Calculated properties

amorphous 1:1:2 indium-gallium-zinc oxide, Zn atom (bonded to 4 O; 3.41 Å from the defect) at interstitial H (charge -1; as H on metal; nearest metals Zn at 1.7 Å, Zn at 1.7 Å, Zn at 2.7 Å, In at 2.9 Å and Zn at 3.0 Å) by LAK on r2SCAN geometries (remark: such values missed their lab check; a learned potential made the glass; usually not the lowest form at this charge) -> ⁶⁷Zn NQCC (C_Q) 27.0 MHz
hydrogenated amorphous SiCN with 39 atomic percent hydrogen (simulated as Si36N22C28H54), one CO molecule, at the minimum-energy site of one simulation cell, centre 2.22 Å from the closest atom of the guest-free glass, closest contact O···H = 2.52 Å by r2SCAN+rVV10 (remark: not checked against measurements; the glass is a bond-switching model; for the intact gas, which may also react with the glass) -> solution energy (relative to the free gas, negative if bound) -0.22 eV, ZPE correction to E_sol 0.03 eV